Computed values

an N vacancy near the interface of a Si$_{3}$N$_{4}$ layer on the polar faces of Al$_{0.25}$Ga$_{0.75}$N (5.9 Å into the Al0.25Ga0.75N from interface 2, the N face, (000-1), of Al0.25Ga0.75N against Si3N4, at a site bonded to 2 Al + 2 Ga) was studied in HISS (remark: one site in one model; the same calculation in HSE06 missed its lab check), where its energy of the +1/0 transition level relative to the valence-band edge of Al$_{0.25}$Ga$_{0.75}$N equals 3.92 eV and its energy of the 0/-1 transition level relative to the valence-band edge of Al$_{0.25}$Ga$_{0.75}$N equals 4.01 eV.
Within HISS, an Al vacancy near the interface of a SiO$_{2}$ layer on the polar faces of Al$_{0.25}$Ga$_{0.75}$N (3.9 Å into the Al0.25Ga0.75N from interface 2, the N face, (000-1), of Al0.25Ga0.75N against SiO2, at a site bonded to 4 N) (remark: one site in one model; a metastable level in HSE06; the defect moves or rebonds away from this site; not converged with the cell's size; a broken-symmetry spin state; the same calculation in HSE06 missed its lab check) is found to have an energy of the +2/+1 transition level relative to the valence-band edge of Al$_{0.25}$Ga$_{0.75}$N of 0.95 eV.
O on N's site near the interface of Al2O3 on Al0.25Ga0.75N(0001) (3.6 Å into the Al0.25Ga0.75N from interface 1, the Ga face, (0001), of Al0.25Ga0.75N against Al2O3) was studied in HISS (remark: one site in one model; a metastable level in HSE06; the same calculation in HSE06 missed its lab check), where its energy of the +1/0 transition level relative to the valence-band edge of Al$_{0.25}$Ga$_{0.75}$N equals 4.59 eV and its energy of the 0/-1 transition level relative to the valence-band edge of Al$_{0.25}$Ga$_{0.75}$N equals 4.02 eV.